Relaxed structures from a DFT study of Sn on Hf's site next to W on Hf's site in HfO2 (P21/c)

They can include metastable forms, forms that only their symmetry keeps from distorting, and reference structures, such as a clean host or a free molecule. Many lattices were held, and may come from another functional. Learned potentials proposed many of the starting structures, and made any amorphous part.

A supercell with the defect (46 Hf, 96 O, 1 Sn and 1 W atoms, charge -2, net moment 2 μB), relaxed in HSE06:
144
Lattice="-4.2489 10.3633 -5.2169 4.2489 10.3633 5.2169 11.0918 -5.1816 -5.2374" pbc="T T T"
Sn 7.868 5.347 -8.915
O 6.023 6.632 -7.798
O 6.703 9.062 -7.74
O 6.469 3.684 -7.644
O 8.481 0.873 -7.058
O 3.315 6.017 -7.018
O 8.487 11.26 -7.048
O 8.607 6.065 -6.881
Hf 5.087 4.97 -6.761
Hf 5.101 10.126 -6.775
Hf 7.308 2.366 -6.313
Hf 2.198 7.549 -6.312
Hf 7.309 7.525 -6.308
O 8.975 -1.668 -6.018
O 3.887 3.472 -6.005
O 9.019 3.461 -6.033
O 3.916 8.625 -6.037
O -1.228 8.664 -5.99
O 9.015 8.67 -6.024
O 10.731 -3.789 -5.528
O 10.853 1.278 -5.36
O 5.724 11.607 -5.352
O 10.85 11.552 -5.351
O 5.74 1.254 -5.344
O 0.639 6.419 -5.344
O 5.731 6.415 -5.28
O 10.859 6.448 -5.308
O 0.623 11.614 -5.328
O 6.215 3.924 -5.082
O 1.11 9.097 -5.117
O 6.219 9.098 -5.131
O 8.049 1.716 -4.411
O 2.927 6.914 -4.412
O 8.017 6.933 -4.385
O 2.924 12.087 -4.424
O 8.031 12.07 -4.446
O -2.157 12.25 -4.447
Hf 9.75 2.827 -4.175
Hf 4.66 7.982 -4.15
Hf 9.759 7.979 -4.151
Hf -0.454 13.195 -4.153
Hf 4.644 13.16 -4.153
Hf 9.736 13.172 -4.162
Hf 9.799 -2.413 -4.147
Hf 4.658 2.811 -4.147
Hf -0.428 7.949 -4.14
Hf 6.885 0.206 -3.697
Hf 11.986 0.23 -3.715
Hf 1.77 5.388 -3.694
Hf 6.862 5.398 -3.694
Hf 11.972 5.413 -3.709
Hf 1.752 10.565 -3.681
Hf 6.873 10.571 -3.716
Hf 11.981 10.569 -3.726
Hf 6.865 15.761 -3.707
O 8.599 -0.884 -3.421
O 3.49 4.325 -3.424
O 8.575 4.316 -3.419
O 3.502 9.511 -3.442
O 8.584 9.489 -3.42
O 3.481 14.676 -3.432
O 8.556 14.682 -3.43
O -1.41 9.438 -3.267
O 10.411 1.341 -2.751
O 10.412 11.62 -2.769
O 5.313 1.329 -2.728
O 0.201 6.509 -2.727
O 5.304 6.528 -2.709
O 10.391 6.508 -2.731
O 0.188 11.691 -2.691
O 5.318 11.693 -2.75
O 5.289 16.884 -2.738
O 5.786 -1.34 -2.503
O 5.784 3.843 -2.495
O 10.88 3.85 -2.541
O 0.672 3.854 -2.503
O 0.824 9.026 -2.475
O 5.795 9.025 -2.519
O 10.895 9.005 -2.515
O 0.68 14.211 -2.492
O 5.774 14.2 -2.51
O 12.704 6.073 -1.853
O 7.615 0.85 -1.811
O 2.504 0.873 -1.814
O 7.6 6.035 -1.79
O 2.508 6.056 -1.814
O 7.619 11.234 -1.827
O 2.531 11.251 -1.827
O 2.508 16.4 -1.814
Hf 4.23 10.152 -1.552
Hf 9.343 10.15 -1.554
Hf 4.209 -0.22 -1.526
Hf -0.904 4.961 -1.518
Hf 4.234 4.976 -1.53
Hf 9.326 4.966 -1.543
W -0.83 10.14 -1.519
Hf -0.9 15.321 -1.526
Hf 4.216 15.319 -1.541
Hf 1.324 2.383 -1.085
Hf 6.44 2.363 -1.091
Hf 11.532 2.378 -1.112
Hf 1.339 7.562 -1.09
Hf 6.441 7.561 -1.088
Hf 11.557 7.561 -1.089
Hf 1.317 12.72 -1.079
Hf 6.452 12.739 -1.096
Hf 1.296 17.928 -1.093
O 8.158 3.441 -0.828
O 3.077 3.488 -0.843
O 13.132 3.543 -0.806
O 3.075 8.644 -0.81
O 8.159 8.64 -0.817
O 3.045 13.82 -0.813
O 4.875 6.445 -0.107
O 9.979 6.44 -0.127
O 4.889 11.619 -0.149
O 0.089 19.289 -0.091
O 5.379 3.939 0.102
O 10.433 3.928 0.096
O 0.236 3.964 0.104
O 0.234 9.137 0.075
O 5.372 9.115 0.082
O 10.457 9.112 0.104
O 0.254 14.254 0.119
O 5.355 14.281 0.108
O 2.067 6.934 0.802
O 7.178 6.912 0.801
O 12.283 6.907 0.793
O 2.091 12.064 0.786
O 7.193 12.08 0.788
O 2.063 17.271 0.797
Hf 3.796 8.004 1.073
Hf 8.902 7.99 1.07
Hf 3.794 13.166 1.071
Hf 6.009 5.403 1.53
Hf 6.01 10.579 1.507
O 2.649 4.375 1.783
O 2.599 9.49 1.804
O 7.733 9.489 1.808
O 2.615 14.659 1.808
O 4.467 11.691 2.43
O 4.448 6.533 2.495
O 4.944 9.044 2.657
Hf 3.343 10.149 3.682
